Calculated properties

r2SCAN meta-GGA gives Si on Ga's site next to interstitial N in wurtzite GaN [P63mc] (charge +1, Cs symmetry, local vibrational mode: the 11th highest of 11, in a phonon gap) a fractional contribution of the defect's silicon atom to the kinetic energy of the mode of 0.20, a mode kinetic energy fraction on the top contributor of 3 nearby Ga atoms of 0.13, a fraction of the mode's kinetic energy on one N atom 1.35 Å from the defect N atom of 0.13, a fraction of the mode's kinetic energy on a nearby Ga atom (2nd largest contribution among 3 such atoms) of 0.12, a fractional contribution of the defect's nitrogen atom to the kinetic energy of the mode of 0.10 and a modal KE fraction (nearby Ga, 3rd highest value of 3) of 0.07.